Crystal & System & Functional & Remark & Deformation energy of the surface [eV] & Deformation energy of the adsorbate [eV] & Interaction energy of the deformed adsorbate and surface [eV] & Nonlocal dispersion term of the adsorption energy [eV] & Zero-point energy change on adsorption [eV] & Highest harmonic wavenumber of the adsorbate [cm-1] \\
\hline
PH3/F-covered GaN(0001), 3 F per 4 top Ga & 0.95 intact molecules per nm² & r2SCAN+rVV10 & the slab has an unscreened polarization field; a bond of the surface opens & 1.00 & 0.32 & -3.11 & -0.17 & 0.13 & 2546 \\